pilsenite (Bi4Te3) by LDA -> shear modulus 26 GPa, Young's modulus 64 GPa
Ti3Se (Cmcm, orthorhombic) by r²SCAN -> bulk modulus 136 GPa
V2Mg4O9 (P-3c1, trigonal) by r2SCAN+U -> formation energy -2.74 eV/atom
Co7Fe (Im-3m, cubic) by r²SCAN -> energy given off on taking up solid S 1.03 eV per S atom, mass that the first step takes up as S 38.8 %
InSbTe3 (R3m) by r2SCAN+rVV10 -> volume 32.1 Å³/atom
orthorhombic Sr2Si (Pnma), start: HSE06 by G0W0@HSE06 -> least direct gap by G0W0 from HSE06 1.01 eV, excess of the least direct gap over the band gap by G0W0 from HSE06 0.00 eV
Al2CTe (I-42d, tetragonal), (1 1 0) face by r2SCAN+rVV10 -> surface energy 1.31 J/m2
V2GaN (P63/mmc), (10-13) surface by r²SCAN -> work function 4.17 eV